Fe4SrSb12 (space group Im-3) / the calculation of magnetocrystalline anisotropy (cubic symmetry alone, to second order) / self-consistent anisotropy constant K in r2SCAN: 0.00 MJ/m³ / self-consistent anisotropy energy per magnetic atom in r2SCAN: 0.000 meV
Sn4TiO10 (space group P-1) / r2SCAN meta-GGA / density: 6.43 g/cm³ / energy above competing phases: 21 meV/atom / cohesive energy: 5.21 eV/atom
CuSrLi3N2 (space group I4_1md) / r2SCAN meta-GGA / shear modulus: 37 GPa / Young's modulus: 95 GPa
Fe4Sr2GeP3 (space group Amm2) / r2SCAN meta-GGA / energy of formation: -0.62 eV per atom
Fe3Pt4Ag (space group P4/mmm) / r2SCAN meta-GGA / net moment: 1.38 μB per atom
Zn3HgTe4 (space group Pmn2_1), (100) surface plane / r2SCAN meta-GGA / surface energy: 0.22 J/m²
SrZrF6 (space group Cmme), (310) surface / r2SCAN meta-GGA / surface energy: 0.60 J/m²
CuSrTeF (space group P2_1/m), no spin / r2SCAN meta-GGA / energy of formation: -2.12 eV per atom